{"formula": "Cs2TaBr6", "sg": "Fm-3m", "case": "(110) surface, 15.1 Å film", "xc": "r2SCAN meta-GGA", "work function [eV]": 3.8}
{"formula": "SrLa2Cu6", "case": "(10-10) film, about 13 Å thick ({11-20} on the underlying hexagonal axes), with Ni for the outermost Cu", "xc": "DFT (PBEsol)", "work function [eV]": 3.4}
{"formula": "Cu₅Mo", "sg": "P4/mmm", "case": "(110) slab, 5.4 Å film", "xc": "HSE12s", "work function [eV]": 4.3}
{"formula": "RhLaSb₂", "case": "thin (100)-oriented layer, about 13 Å thick (on the ordered crystal's own axes), with Sm for the outermost La", "xc": "DFT (PBEsol)", "work function [eV]": 3.7}
{"formula": "Pd₈Rh", "sg": "I4/mmm", "case": "(110) slab, 5.8 Å film", "xc": "vdW-DF2", "work function [eV]": 5.5}
{"formula": "Nb₃Ti₃Ge₂Si", "sg": "P6̄2m", "case": "(101̄0) slab, 11.8 Å film", "xc": "HSE06 hybrid DFT", "work function [eV]": 4.0}
{"formula": "Ru₂WTi₃", "case": "thin (110)-oriented layer, about 9 Å thick, with Ir for the outermost Ru", "xc": "HSEsol", "work function [eV]": 4.8}
{"formula": "Fe3Al2B2", "sg": "Cmmm", "case": "(100) surface, 4.3 Å film", "xc": "r2SCAN meta-GGA", "remark": "doubtful", "work function [eV]": 4.3}
{"formula": "Mg2LaZn2", "sg": "I4/mmm", "case": "(100) surface, 4.3 Å film", "xc": "HSE06 hybrid DFT", "work function [eV]": 3.3}
{"formula": "Ag₂Pd₅", "sg": "C2/c", "case": "(001) slab, 10.7 Å film", "xc": "r²SCAN+rVV10", "work function [eV]": 4.8}
{"formula": "IrZrBa", "sg": "P4/nmm", "case": "(100) slab, 14.0 Å film", "xc": "DFT-LDA", "work function [eV]": 2.9}
{"formula": "ordered TaW₄.₅Mo₀.₅", "sg": "P3̄m1", "case": "(101̄0) slab, 3.9 Å film", "xc": "r2SCAN meta-GGA", "work function [eV]": 4.3}